Compound; Space group; Case; Functional; Remark; Result
a-InGaZnO₄ at a low density of 4.75 g/cm³; -; "O atom (bonded to 2 In and 2 Zn; 2.71 Å from the defect) at an O vacancy (charge +2; the missing O was bonded to 1 In and 3 Zn; nearest metals In at 2.0 Å, Zn at 2.0 Å, Zn at 2.3 Å, Zn at 3.1 Å and Zn at 3.2 Å)"; LAK on r²SCAN geometries; "such values missed their lab check; a learned potential made the glass"; C_Q(¹⁷O) -2.78 MHz
Cu; Fm-3m; in shear on (110) along [001], other stresses relaxed; r2SCAN; -; small-strain shear modulus 92 GPa
reaction Al(CH3CH(CH2)CH3)(iPr-amd)* → Al(iPr-amd)* + CH3CH(CH2)CH3* on Al/Co-terminated CoAl(110); -; iPr-amd: N,N'-diisopropylacetamidinate; harmonic transition-state theory on optB88-vdW//rev-vdW-DF2; the same calculation in rev-vdW-DF2 missed its lab check on barriers; "decadic logarithm of the forward rate coefficient in s⁻¹ at 200 °C 11.9; decadic logarithm of the forward rate coefficient in s⁻¹ at 300 °C 12.4; decadic logarithm of the forward rate coefficient in s⁻¹ at 400 °C 12.7; log10 kb (s⁻¹ per site, unit coverages) at 300 °C 8.4"
the gas-phase dissociative electron attachment e⁻ + TiH2Cl → TiH2⁻ + Cl; -; -; PBE0-D3(BJ)//ωB97X-D3(BJ); "not checked against measurements; a ground state's spin is unsure"; thermodynamic energy threshold E_thr at 0 K 3.99 eV
AuGa2; Fm-3m; (001) top surface, current along [110], single crystal with fully diffuse surfaces; r²SCAN + a Boltzmann size-effect model; "not checked against measurements; its bulk resistivity comes from a calculation that missed its lab check"; "square-wire resistivity at 295 K and 5 nm linewidth 33.0 μΩ cm; square-wire resistivity at 295 K and 10 nm linewidth 21.2 μΩ cm; square-wire resistivity at 295 K and 20 nm linewidth 15.4 μΩ cm"
bare Si(100), with buckled dimers (p(2×2)); -; "C atom (bonded to F and 2 C, and to Si of the surface; one of 2 alike) of intact adsorbed hexafluorobutadiene, coverage 0.85 per nm²"; PBEsol ΔSCF on r²SCAN+rVV10 geometries; not checked against measurements; core-level C 1s binding-energy shift (relative to C bonded to 2 C and F in gaseous C4F6) -2.90 eV
AlCl3 adsorbed on hydroxylated monoclinic ZrO2(-111), with 2.3 terminal OH, 2.3 bridging OH and 2.3 H2O per nm²; -; coverage 0.75 per nm², intact; r²SCAN+rVV10; "not checked against measurements; distant slab atoms move, so it may depend on the cell's size; a bond of the surface opens"; adsorption energy per half Al₂Cl₆ molecule consumed, free Al₂Cl₆ as reference -2.74 eV
Cu substituting for W at the coincidence interface of tetragonal WSi₂(110) with Ti-terminated TiN(111); -; A = 0.71 nm² per solute, coincidence lattice of 4:9 surface meshes, azimuthal rotation 0.2°, TiN strained by 1.2% and 0.4%; RPBE; "the same calculation in r2SCAN missed its lab check; an idealized interface, with no sites tried inside the TiN; the conductor would break within itself first"; change in Griffith work of interfacial separation per solute atom (Rice-Wang, negative if embrittling), solute on the WSi₂ fracture surface -0.73 eV
zinc-blende Ge₀.₅Si₀.₅; -; Ge-site Sn, ordered host, 1×10²⁰ defects per cm³ in charge state 0; HSE06 (partly with r²SCAN force constants) + T-matrix and Boltzmann transport; "the same calculation in r2SCAN missed its lab check; the real, disordered material conducts heat much less well"; "κ_lat(200 K) 107 W m-1 K-1; κ_lat(400 K) 58.8 W m-1 K-1; κ_lat(600 K) 42.3 W m-1 K-1"
non-crystalline SiBCN with 8 atom % H (represented by Si₂₈B₂₄N₅₄C₈H₁₀); -; reaction Si-C + H2 → Si-H + H-C of one molecule with one Si-C bond, attack on Si bonded to 2 N and 2 C, cleaving one typical 1.9 Å bond to C that carries 2 B and 2 Si, at 95°, 115° and 130° to that bond; PBE0-D3(BJ) on r²SCAN+rVV10 geometries; "barely checked against measurements; the glass is a bond-switching model; other bonds change too; this glass's gap and easiest reactions may be those of defects; probably about 0.2 eV too low, to judge by coupled cluster on molecules"; "transition-state energy relative to the gas-phase molecule and pristine glass 2.83 eV; E_act with respect to the molecule's most favorable state next to the bond 0.91 eV"
the gas-phase dissociative ionization e⁻ + BMe(OMe) → BMe⁺ + OCH3 + 2 e⁻; -; -; B2GP-PLYP-D3(BJ)//ωB97X-D3(BJ); not checked against measurements; thermodynamic energy threshold E_thr at 0 K 13.39 eV
bare, unpassivated (001) surface of the C54 polymorph of TiSi₂; -; "Mo atom (in ClMoO2; bonded to 2 O and Cl, and to 2 Si and Ti of the surface) of reacted MoO2Cl2 (split into ClMoO2 (on Si and Ti) and Cl (on Ti)), adsorbed at a surface density of 0.64 × 10¹⁴ per cm²"; r²SCAN ΔSCF on r²SCAN+rVV10 geometries; "its lab check passed, but had no case like this; the thin slab distorts; the surface is metastable, as it has a lower form; its calibration, in a metal, may not carry over; other products may be lower; less sure for a transition metal in a compound"; Mo 3d5/2 core-level binding energy relative to EF (calibrated against one experimental peak) 228.61 eV
amorphous In-Zn oxide (In:Zn = 2:1); -; "O atom (neighbours In at 2.13 Å (which has 4 O), In at 2.14 Å (5 O), In at 2.20 Å (6 O), In at 2.23 Å (6 O); 3.53 Å from the defect) at an O vacancy holding one H (charge 0; as H on metal; the missing O was bonded to 2 In and 1 Zn; nearest metals In at 2.0 Å, In at 2.0 Å, Zn at 3.0 Å, Zn at 3.3 Å and In at 3.7 Å)"; HSE06 on r²SCAN geometries; "not checked against measurements; a learned potential made the glass; it may ionize in a larger cell; this form is never the stable one in HSE06"; "¹⁷O isotropic hyperfine coupling constant -45.1 MHz; smallest-magnitude principal value of the ¹⁷O hyperfine tensor -34.7 MHz; intermediate-magnitude principal component of the oxygen-17 hyperfine interaction -34.9 MHz; largest-magnitude principal value of the ¹⁷O hyperfine tensor -65.6 MHz"
quartz (silica); #154; C at an interstitial site, total magnetic moment 1 μB for q = -1 and 0 μB for q = -2; HISS; such barriers missed their lab check, and real ones can be far lower; "classical electron trapping barrier from configuration-coordinate potential energy curves, defect charge -1 before capture 0.00 eV; non-radiative electron-capture barrier by Marcus theory, starting from charge state -1 0.00 eV"
the reaction cyclo[CH2CH2CH2CH2CH2]* → cyclo[CH2CH2CH2CH2CH]* + H* on Al-terminated γ-TiAl(110); -; -; harmonic transition-state theory on r²SCAN+rVV10//rev-vdW-DF2; "the same calculation in rev-vdW-DF2 missed its lab check on barriers; the slab's lower magnetic state isn't used"; "decadic logarithm of the forward rate coefficient in s⁻¹ at 200 °C -1.9; decadic logarithm of the forward rate coefficient in s⁻¹ at 300 °C 0.5; decadic logarithm of the forward rate coefficient in s⁻¹ at 400 °C 2.2; log10 kb (s⁻¹ per site, unit coverages) at 300 °C 2.4; log10 of the reactive sticking coefficient at 300 °C -12.3"
2H-molybdenum disulfide; -; Mo-site Li; G0W0 from r²SCAN + r²SCAN+rVV10 relaxation energies; "a charge may not be stable; a lower state may be missing; an unsure finite-size correction; a doubtful quasiparticle; not converged with the cell's size; not checked against measurements"; (3-/2-) level relative to the valence band maximum 1.55 eV